1. zinc-blende SiGe (F-43m), vacancy of Si next to interstitial H, an ordered alloy, charge 0, spin 1/2, about Cs symmetry, nucleus: Ge with 4 Si at 2.40 to 2.41 Å, 3.96 Å from the atom with the most spin, mean of 2 alike: r2SCAN on HSE06 geometries (remark: the isotropic part lacks core polarization) isotropic ⁷³Ge hyperfine coupling a -11.7 MHz, axial ⁷³Ge hyperfine coupling b (A∥ = a + 2b) -2.32 MHz
2. Mo (Im-3m), solute W on the (110) surface, unreconstructed, with the step along [1-11], on the vicinal (5 4 -1) surface with terraces 11.5 Å wide, one W per 8.1 Å of step, with W attached to the step as an adatom: PBEsol magnetic moment of W 0.0 μB
3. tantalum phosphide (I41md): r²SCAN (remark: not checked against measurements) bulk ballistic conductance per area at 300 K (along [100]) 0.0511 ×10¹⁵ S/m²
4. GaAs (F-43m) with Si replacing 3.12% of the Ga atoms (6.9×10²⁰ cm⁻³), periodic dopants in charge state q = 0, undoped lattice parameters from r2SCAN, w/o SOC: LAK on r2SCAN geometries (remark: not checked against measurements) shift of the valence band edge on doping (aligned at the host's cores) -0.056 eV, spectral weight kept by the valence band edge 99 %, share of the valence band edge on Si 0.4 %, shift of the conduction band edge on doping (aligned at the host's cores) -0.138 eV, spectral weight kept by the conduction band edge 79 %, share of the conduction band edge on Si 5.4 %
5. hydroxylated α-Al2O3 substrate, (0001) face, bridging OH site density 15.3 nm⁻², reaction O-AlMe2* + O3 → O-AlMe(OOOMe)* (oxidant's insertion; following O-H* + AlMe3 → O-AlMe2* + CH4; the grafted Al is bonded to one O and one OH of the surface), periodic surface cell, 1.37 nm²: r2SCAN+rVV10 zero-point correction to the reaction energy (from the separated reactants to the product) 0.18 eV
6. hydroxylated monoclinic ZrO2(-111), with 4.5 bridging OH per nm², reaction O-H* + Ru(EtCp)(NC4H4) → O-Ru(EtCp)* + pyrrole (Ru(EtCp)(NC4H4) = (ethylcyclopentadienyl)(pyrrolyl)ruthenium), 1.33 nm² cell: HSE06-D3(BJ)//r2SCAN+rVV10 (remark: r2SCAN+rVV10 missed its lab check on barriers; a higher saddle may lie on the way; a lower path may exist) activation barrier (from the adsorbed state) 1.65 eV, transition-state energy (relative to the separated reactants) -0.22 eV
7. IGZO (P2/m), vanadium on the Ga site, Ga and Zn ordered in rows, charge +1, spin 1/2, about Cs symmetry, nucleus: In with 6 O at 2.14 to 2.22 Å, 3.63 Å from the atom with the most spin, mean of 2 alike: HSE06 net spin on the atom (in its Voronoi cell) 0.003 electrons, net s spin on the atom (in its PAW sphere) 0.002 electrons, net p spin on the atom (in its PAW sphere) 0.001 electrons
8. isolated Ru adatom on 2 ML of pseudomorphic Ru on Rh(111): transition-state theory on r2SCAN+rVV10 with PBEsol's prefactor (remark: not checked against measurements; the slab's magnetism may be an artefact; the added element's arrangement is assumed) rate per path of hopping in the easiest direction (25 °C) 5100 s⁻¹, rate per path of hopping in the easiest direction (100 °C) 300000 s⁻¹, rate per path of hopping in the easiest direction (250 °C) 3.2e+07 s⁻¹, rate per path of hopping in the easiest direction (400 °C) 4.2e+08 s⁻¹
9. WS2/CuBiP2S6 heterostructure (monolayer on polar monolayer), 2×2-on-1×1 interface, polar layer strained to the common lattice, with both its dipole and its Cu side facing away from WS2: optB86b-vdW (remark: not checked against measurements) valence band maximum relative to the vacuum above -5.887 eV, conduction band minimum relative to the vacuum above -4.385 eV
10. AlOF (amorphous), reaction Al* + pyridine(g) → Al(py)* (py = pyridine) at a top Al atom (originally bonded to 4 F and 2 O), on a reconstructed surface, cell area 1.39 nm²: ωB97M-V//r2SCAN+rVV10 (remark: not checked against measurements; a state may be metastable; one site of one small amorphous model) reaction energy of the ligand's uptake -1.49 eV
11. the gas-phase dissociative electron attachment e⁻ + RuBr2(CO)2 → RuBr(CO)2 + Br⁻: CCSD(T)//ωB97X-D3(BJ) (remark: not checked against measurements) thermochemical threshold energy at 0 K -0.81 eV
12. gaseous PdH(acac), name: (acetylacetonato)hydridopalladium: binary-encounter-Bethe (BEB) theory on Hartree-Fock orbitals with an ωB97M-V threshold (remark: not checked against measurements; Hartree-Fock's electronic state may differ from DFT's) total electron-impact ionization cross section at 10 eV 0.269 Å², total electron-impact ionization cross section at 12 eV 0.757 Å², total electron-impact ionization cross section at 15 eV 2.12 Å², total electron-impact ionization cross section at 20 eV 5.80 Å², total electron-impact ionization cross section at 30 eV 11.7 Å², total electron-impact ionization cross section at 50 eV 17.2 Å²
13. F-for-O substitution in amorphous In-Zn oxide with 1 In to every 5 Zn, site: O, original bonds: Zn 1.95/1.96/1.96/2.01 Å, Fermi level: CBM, reference states: ½F2 and ½O2: HISS (remark: a learned potential made the glass; not checked against measurements; one site in one model; includes a lasting rearrangement of the glass) formation energy (charge -1) 1.81 eV
14. bare rutile TiO2(110), etch step CCl4(g) → CCl2 (on 1 O) + 2 Cl (each on 1 Ti) (CCl4 breaking its C-Cl bond), 1.15 nm² cell: r2SCAN+rVV10 (remark: sensitive to the slab's thickness; the saddle may be that of another motion) Bader charge of the reacting Ti atom at the transition state 2.34 e, Bader charge of the reacting O atom at the transition state -1.10 e, Bader charge of the reacting C atom at the transition state 0.51 e, Bader charge of the reacting Cl atom at the transition state -0.63 e
15. vacuum-separated HfO2 (110) slab containing 8 cation planes and constructed from the non-centrosymmetric orthorhombic structure (space group Pca2_1), P ∥ c, 1 × (O → NH) per face, 36 Å² cell: r2SCAN on r2SCAN+rVV10 geometries (remark: not checked against measurements) surface energy (mean of both faces, relative to the crystal and free NH3 and H2O at 0 K) 2.33 J/m2, energy relative to the bulk monoclinic (P21/c) phase and free NH3 and H2O at 0 K 723.9 meV per cation, energy of the crystal that it was cut from relative to the bulk monoclinic (P21/c) phase 61.7 meV per cation, energy change from the bare film (per O replaced by NH, taking up NH3 and giving off H2O, negative if favorable) 1.148 eV
16. amorphous SiO2 with 4.1 OH per nm², carrying the product of O-H* + Mo(PhEt)2 → O-Mo(PhEt)(PhEt·H)*, reaction Mo(PhEt)(PhEt·H)* + H2 → Mo(PhEt·H)(H2)* + PhEt (with the co-reactant's H-H bond parted), 1.45 nm² cell: r2SCAN+rVV10 (remark: not checked against measurements; a structure isn't fully relaxed; one patch of a glass that a learned potential made; the precursor's own reaction is doubtful; the slab has a lower form) reaction energy (from the separated reactants to the separated products) 2.26 eV